First-principles data

formula; space group; case; method; result
HfO2; P42/nmc; -3.6% biaxial strain in the (001) plane, other dimensions held; DFT-PBEsol; "mean NN distance 2.027 Å; shortest O–neighbor distance in the first coordination shell 2.027 Å; distance from oxygen to the furthest atom in its first coordination sphere 2.027 Å"
TaW2Mo; P2/m; +2.25% biaxial strain in the (001) plane, other dimensions held; DFT-PBEsol; "mean NN distance 2.743 Å; shortest Mo–neighbor distance in the first coordination shell 2.745 Å; distance from molybdenum to the furthest atom in its first coordination sphere 2.819 Å"
cubic VH; Fm-3m, no. 225; lattice parameters set to NiH values; DFT-PBEsol; "mean NN distance 1.835 Å; ⟨d⟩ from the V site to its 6 NNs 1.835 Å"
ScGaN2; P4/mmm; +1.6% uniaxial strain along [110], other dimensions held; DFT-PBE; "mean NN distance 2.203 Å; shortest Sc–neighbor distance in the first coordination shell 2.203 Å; distance from scandium to the furthest atom in its first coordination sphere 2.238 Å"
tetragonal LiBO₂; -; under uniaxial strain of -1.5% in the [001] direction, other dimensions fixed; DFT-PBEsol; "mean NN distance 1.597 Å; shortest O–neighbor distance in the first coordination shell 1.481 Å; distance from oxygen to the furthest atom in its first coordination sphere 1.481 Å"
rocksalt PbS; -; under uniaxial strain of +4.5% in the [110] direction, other dimensions fixed; DFT-PBE; "mean NN distance 3.004 Å; shortest Pb–neighbor distance in the first coordination shell 3.004 Å; distance from lead to the furthest atom in its first coordination sphere 3.072 Å"
InScO3; R3; on the lattice of InAlO3; DFT-PBEsol; "mean NN distance 1.992 Å; ⟨d⟩ from the Sc site to its 6 NNs 2.046 Å"
trigonal Sb₂AlP₂As; P3m1, no. 156; lattice parameters set to In₂AlP₂As values; DFT-PBEsol; "mean NN distance 2.590 Å; ⟨d⟩ from the Sb site to its 4 NNs 2.726 Å"
tetragonal In₂SbF; P4/nmm, no. 129; lattice parameters set to In₂AsF values; DFT-PBEsol; "mean NN distance 2.696 Å; ⟨d⟩ from the Sb site to its 5 NNs 3.004 Å"
tetragonal ZrO₂; -; sheared by +4.5% between the [001] and [100] axes; DFT-PBE; "mean NN distance 2.070 Å; shortest Zr–neighbor distance in the first coordination shell 2.065 Å; distance from zirconium to the furthest atom in its first coordination sphere 2.089 Å"
4H-Ag; -; sheared by +2.25% between the [1-100] and [0001] axes; DFT-PBE; "mean NN distance 2.919 Å; shortest Ag–neighbor distance in the first coordination shell 2.919 Å; distance from silver to the furthest atom in its first coordination sphere 2.982 Å"
VS₂; -; free-standing 2D crystal, biaxial in-plane strain ε = -2.4%; DFT-PBEsol; "mean NN distance 2.317 Å; vertical distance between the top and bottom atoms 3.009 Å; shortest V–neighbor distance in the first coordination shell 2.317 Å; distance from vanadium to the furthest atom in its first coordination sphere 2.317 Å"
trigonal Fe₃Co₂Mn; P-3m1, no. 164; lattice parameters set to Fe₃Co₂Pt values; DFT-PBEsol; "mean NN distance 2.489 Å; ⟨d⟩ from the Mn site to its 14 NNs 2.663 Å"
Ba3SrO4; Pm-3m; +1.5% shear strain between [110] and [001]; DFT-PBE; "mean NN distance 2.752 Å; shortest O–neighbor distance in the first coordination shell 2.752 Å; distance from oxygen to the furthest atom in its first coordination sphere 2.752 Å"
trigonal Ru₃O; P-31c, no. 163; lattice parameters set to Mo₃O values; DFT-PBEsol; "mean NN distance 2.223 Å; ⟨d⟩ from the Ru site to its 2 NNs 2.253 Å"
hexagonal CdSe; P6₃mc, no. 186; lattice parameters set to CdS values; DFT-PBEsol; "mean NN distance 2.519 Å; ⟨d⟩ from the Se site to its 4 NNs 2.519 Å"
hexagonal IrRhAl₆; P-6m2, no. 187; lattice parameters set to IrRhCu₆ values; DFT-r2SCAN; "mean NN distance 2.566 Å; ⟨d⟩ from the Al site to its 12 NNs 2.585 Å"
Ni2AlFe; P4/mmm; +3% uniaxial strain along [001], other dimensions held; DFT-PBE; "mean NN distance 2.529 Å; shortest Fe–neighbor distance in the first coordination shell 2.560 Å; distance from iron to the furthest atom in its first coordination sphere 2.676 Å"
monoclinic Rb₂Cr₂O₇; C2/c, no. 15; under uniaxial strain of +3% in the [010] direction, other dimensions fixed; DFT (LDA); "mean NN distance 1.838 Å; shortest Rb–neighbor distance in the first coordination shell 2.787 Å; distance from rubidium to the furthest atom in its first coordination sphere 3.066 Å"
cubic CsO₄Cl; F-43m, no. 216; ε_biax = +2.4% in the (001) plane, all other strains zero; DFT-PBE; "mean NN distance 1.791 Å; shortest Cs–neighbor distance in the first coordination shell 3.412 Å; distance from cesium to the furthest atom in its first coordination sphere 3.503 Å"
chalcopyrite AgGaSe₂; -; under uniaxial strain of +1.6% in the [100] direction, other dimensions fixed; DFT-PBEsol; "mean NN distance 2.490 Å; shortest Ga–neighbor distance in the first coordination shell 2.446 Å; distance from gallium to the furthest atom in its first coordination sphere 2.448 Å"
monoclinic NbWS₄; Cm, no. 8; ε_biax = +2.4% in the (100) plane, all other strains zero; PBE+D3(BJ); "mean NN distance 2.432 Å; shortest S–neighbor distance in the first coordination shell 2.419 Å; distance from sulfur to the furthest atom in its first coordination sphere 2.491 Å"
cubic SrTiO₃; Pm-3m, no. 221; lattice parameters set to SrZrO₃ values; DFT-PBEsol; "mean NN distance 2.235 Å; ⟨d⟩ from the Ti site to its 6 NNs 2.064 Å"
WReS4; -; sheet; DFT-PBE; "mean NN distance 2.401 Å; vertical distance between the top and bottom atoms 3.265 Å; lattice constant a 3.160 Å; lattice parameter b 5.549 Å; ⟨d⟩ from the Re site to its 6 NNs 2.409 Å"